Computed values

Within rev-vdW-DF2, ordered HfPtSe<sub>3.5</sub>Te<sub>0.5</sub> (space group P3m1, No. 156) is found to have a density ρ of 8.335 g/cm^3, an average nearest-neighbor distance ⟨d<sub>NN</sub>⟩ of 2.625 angstrom, a lattice parameter a of 3.788 angstrom, a unit cell dimension c of 22.88 angstrom and an avg. NN distance at the Hf site (6 neighbors) of 2.687 angstrom.